DFT results

We ran harmonic transition-state theory on RPBE//rev-vdW-DF2 on the reaction SiI* + H* → HI* + Si* on Si-terminated TiSi(210) (axes b < c < a) (remark: the saddle is only one stage's, and another may be higher; DFT didn't follow the whole path) and found that its log10 of the forward rate constant in site⁻¹ s⁻¹ at 200 °C and unit coverages is -3.7, its log10 of the forward rate constant in site⁻¹ s⁻¹ at 300 °C and unit coverages is -0.7, its log10 of the forward rate constant in site⁻¹ s⁻¹ at 400 °C and unit coverages is 1.4 and its log10 of the site-normalized backward rate constant in s⁻¹ at unit coverages, 300 °C is 5.3.
When the reaction BHBr2* → BBr2* + H* on Mo(110) is calculated with harmonic transition-state theory on r2SCAN+rVV10//rev-vdW-DF2 (remark: the same calculation in rev-vdW-DF2 missed its lab check on barriers; only an estimate, as no saddle converged; a reactant or product has no intact minimum; further bonds break past the saddle), the lg(k_fwd/s⁻¹) at 200 °C is 8.8, the lg(k_fwd/s⁻¹) at 300 °C is 9.6, the lg(k_fwd/s⁻¹) at 400 °C is 10.3 and the log10 of the probability of reaction per surface impingement from the gas at 300 °C is 0.0.
When COOH(a) → CO2(a) + H(a) on the Ru(10-15) facet is calculated with harmonic transition-state theory on rev-vdW-DF2 (remark: this method missed its lab check on barriers), the lg(k_fwd/s⁻¹) at 200 °C is 7.2, the lg(k_fwd/s⁻¹) at 300 °C is 8.3, the lg(k_fwd/s⁻¹) at 400 °C is 9.0 and the log10 of the site-normalized backward rate constant in s⁻¹ at unit coverages, 300 °C is 2.1.
When the splitting of surface-bound C2H6 into 2 surface-bound CH3 fragments on the ruthenium/silicon-terminated (110) face of CsCl-type RuSi is calculated with harmonic transition-state theory on r2SCAN+rVV10//rev-vdW-DF2 (remark: the same calculation in rev-vdW-DF2 missed its lab check on barriers), the lg(k_fwd/s⁻¹) at 200 °C is -16.6, the lg(k_fwd/s⁻¹) at 300 °C is -11.8, the lg(k_fwd/s⁻¹) at 400 °C is -8.4, the log10 of the site-normalized backward rate constant in s⁻¹ at unit coverages, 300 °C is -5.3 and the log10 of the probability of reaction per surface impingement from the gas at 300 °C is -23.5.
When the reaction WO(Cp)* → WO* + (Cp)* on W(110) is calculated with harmonic transition-state theory on RPBE//rev-vdW-DF2, the lg(k_fwd/s⁻¹) at 200 °C is -3.3, the lg(k_fwd/s⁻¹) at 300 °C is -0.6, the lg(k_fwd/s⁻¹) at 400 °C is 1.3 and the log10 of the site-normalized backward rate constant in s⁻¹ at unit coverages, 300 °C is 6.0.
When CH3CO(a) → CH2CO(a) + H(a) on the Ni(111) facet is calculated with harmonic transition-state theory on r2SCAN+rVV10//rev-vdW-DF2 (remark: the same calculation in rev-vdW-DF2 missed its lab check on barriers), the lg(k_fwd/s⁻¹) at 200 °C is 5.7, the lg(k_fwd/s⁻¹) at 300 °C is 6.8, the lg(k_fwd/s⁻¹) at 400 °C is 7.7 and the log10 of the site-normalized backward rate constant in s⁻¹ at unit coverages, 300 °C is 7.0.
When the reaction CH3CH2C(O)CHCCHC* + O* → CH3CH2C(O)CHCCC* + OH* on Ir(211) is calculated with harmonic transition-state theory on optB88-vdW//rev-vdW-DF2 (remark: the same calculation in rev-vdW-DF2 missed its lab check on barriers), the log10 of the forward rate constant in site⁻¹ s⁻¹ at 200 °C and unit coverages is -7.4, the log10 of the forward rate constant in site⁻¹ s⁻¹ at 300 °C and unit coverages is -3.7, the log10 of the forward rate constant in site⁻¹ s⁻¹ at 400 °C and unit coverages is -1.0 and the log10 of the site-normalized backward rate constant in s⁻¹ at unit coverages, 300 °C is -0.7.
When the dissociation of adsorbed AlF into adsorbed Al and adsorbed F on Al/Rh-terminated RhAl(110) is calculated with harmonic transition-state theory on rev-vdW-DF2 (remark: this method missed its lab check on barriers), the lg(k_fwd/s⁻¹) at 200 °C is -4.0, the lg(k_fwd/s⁻¹) at 300 °C is -1.1, the lg(k_fwd/s⁻¹) at 400 °C is 0.9, the log10 of the site-normalized backward rate constant in s⁻¹ at unit coverages, 300 °C is 11.0 and the log10 of the probability of reaction per surface impingement from the gas at 300 °C is 0.0.